First-principles data

| Compound | Symmetry | Case | Functional | Remark | Energy above the most favorable binding site at the step [eV] |
|---|---|---|---|---|---|
| Mo | Im-3m | adsorbed atomic Br on the (110) surface, unreconstructed vicinal (5 4 -1), [1-11] step edges, 11.5 Å wide terraces, linear coverage of one Br per 8.1 Å of step, step site with 2 terrace Mo and 1 edge Mo neighbours | DFT (PBEsol) | not checked against measurements; on a coarse k-mesh; may be a saddle | 0.29 |